Computed values

formula, functional, remark, diffusion barrier of the S interstitial or interstitialcy along [001] [eV], diffusion barrier of the S interstitial or interstitialcy along [1-30] [eV]
S grain-boundary diffusion in fcc Ir along the Σ5 (310)[001] symmetric tilt boundary, r²SCAN, this method missed its lab check, 1.33, 1.30